DFT results

1. KSc2NbO6 (C2/m): PBEsol energy of formation -3.0 eV per atom
2. NaScAg2Cl6 (R3, rhombohedral), +0.75% biaxial strain in the (0001) plane: DD-RSH-CAM computed band gap 6.3 eV
3. CdN6 (C2, monoclinic), at 10 GPa: rVV10 computed smallest direct gap 1.489 eV
4. AlBNP (P3m1, trigonal), -0.75% biaxial strain in the (0001) plane: PBEsol energy relative to the unstrained cell 1.815 meV/atom, mean in-plane stress, positive in tension -3.368 GPa
5. NbRh2Al (Fm-3m, cubic): LDA (remark: doubtful) lowest optical phonon at the zone centre (negative if imaginary) 51.03 cm⁻¹
6. CaMgK2I6 (Pm): LDA (remark: doubtful: it includes the strain energy of another functional's geometry) energy of formation -1.7 eV per atom
7. ordered Hg0.25Zn0.75S0.5Te0.5 (P3m1, trigonal): PBEsol energy of formation -0.4 eV per atom
8. F (R-3m), at 6 GPa: rVV10 volume 11 Å³ per atom
9. Al2Ga4PAs5 (Pmm2, orthorhombic): HSE06 highest zone-centre vibration of the computed cell 414.9 cm⁻¹
10. Bi2Te2O7 (C2/m, monoclinic): PBEsol (remark: without LO-TO splitting) top optical phonon 673 cm⁻¹
11. CsZn4BiAs2 (P4/mmm, tetragonal), +2% uniaxial strain along [001]: HISS energy relative to the unstrained cell 1.362 meV/atom, uniaxial stress, positive in tension 0.848 GPa
12. ordered PbS0.25Se0.75 (P4/mmm, tetragonal): HSE06 energy of formation -0.6 eV per atom